monoclinic hafnium oxide, Hf interstitial, charge +3, spin 1/2, about C1 symmetry, nucleus: Hf with 7 O at 2.02 to 2.38 Å and 1 Hf at 2.56 Å, part of the defect and with the most spin / DD-PBE0 on HSE06 geometries (remark: hardly checked against measurements for such a metal; the orbital term is left out, and may be large; the isotropic part lacks core polarization) / Hf-177 isotropic HFCC -5.28 MHz / axial part (A∥ − A_iso)/2 of the ¹⁷⁷Hf hyperfine tensor 15.6 MHz